Computed values

Compound & System & Functional & Remark & Core-level C 1s binding-energy shift (relative to C bonded to H and 2 C in gaseous aniline, 1.39 and 1.39 Å from its heavy neighbours) [eV] \\
\hline
low-cristobalite SiO$_{2}$ (101) facet terminated by single silanols at 4.9/nm² & C atom (in a molecule with no bond to the surface; bonded to H and 2 C; one of 5 alike) of intact adsorbed aniline, coverage 0.61 per nm² & HSE06 ΔSCF on r2SCAN+rVV10 geometries & not checked against measurements & 0.14 \\